Calculated properties

ScNb6Sn5 in R-3m by r²SCAN => reflectance (450 nm) 48 %, reflectance (550 nm) 49 %, reflectance (633 nm) 51 %, reflectance (650 nm) 52 %
orthorhombic As4 Au2 Sr1 in Fddd by r2SCAN+rVV10 => reflectance (450 nm) 47 %, reflectance (550 nm) 45 %, reflectance (633 nm) 42 %, reflectance (650 nm) 42 %
Sr5Al5Sn in P-6m2 by r²SCAN => reflectance (450 nm) 52 %, reflectance (550 nm) 54 %, reflectance (633 nm) 54 %, reflectance (650 nm) 53 %
cubic In1 La2 Mg1 in Fm-3m by r²SCAN => reflectance (450 nm) 63 %, reflectance (550 nm) 55 %, reflectance (633 nm) 57 %, reflectance (650 nm) 58 %
cubic P6 Pd20 Y3 in Fm-3m by r²SCAN => reflectance (450 nm) 41 %, reflectance (550 nm) 46 %, reflectance (633 nm) 51 %, reflectance (650 nm) 51 %
orthorhombic P1 Pd1 Sc1 in Pnma by r²SCAN => reflectance (450 nm) 48 %, reflectance (550 nm) 51 %, reflectance (633 nm) 51 %, reflectance (650 nm) 51 %
orthorhombic Ga1 In2 Mg8 in Immm by r²SCAN => reflectance (450 nm) 82 %, reflectance (550 nm) 79 %, reflectance (633 nm) 77 %, reflectance (650 nm) 77 %
trigonal Ba1 Ge2 In2 Sr1 in P-3m1 by r²SCAN => reflectance (450 nm) 43 %, reflectance (550 nm) 41 %, reflectance (633 nm) 43 %, reflectance (650 nm) 43 %
rhombohedral Be8 Co1 Ti3 in R3m by r²SCAN => reflectance (450 nm) 54 %, reflectance (550 nm) 56 %, reflectance (633 nm) 57 %, reflectance (650 nm) 57 %
cubic Nb3 Rh1 in Pm-3n by r²SCAN => reflectance (450 nm) 65 %, reflectance (550 nm) 67 %, reflectance (633 nm) 65 %, reflectance (650 nm) 66 %
orthorhombic Ir1 Nb2 Ta1 in Ama2 by r²SCAN => reflectance (450 nm) 63 %, reflectance (550 nm) 63 %, reflectance (633 nm) 64 %, reflectance (650 nm) 65 %
Y8CTe4S3 in R-3m by r²SCAN => reflectance (450 nm) 25 %, reflectance (550 nm) 34 %, reflectance (633 nm) 37 %, reflectance (650 nm) 37 %